LAK on r²SCAN geometries run on low-density amorphous InGaZnO4 (4.75 g/cm³), O atom (bonded to 2 In and 2 Zn; 3.30 Å from the defect) at an O vacancy (charge +2; the missing O was bonded to 3 In and 1 Ga; nearest metals In at 2.0 Å, Ga at 2.2 Å, In at 2.4 Å, In at 2.8 Å and Zn at 3.5 Å) (remark: such values missed their lab check; a learned potential made the glass; the sign means little, as η is near 1) finished: nuclear quadrupole coupling constant C_Q of ¹⁷O = 2.29 MHz